Computed values

Mg5S3Te2 in I-4m2, (100) slab, 8.6 Å film
functional: r²SCAN
remark: doubtful: it includes the strain energy of another functional's geometry
γ_surf: 0.5 J/m²

AlIn3P4 in P3m1, (11-20) slab, 10.2 Å film
functional: PBEsol+D3
remark: doubtful: it includes the strain energy of another functional's geometry
γ_surf: 0.8 J/m²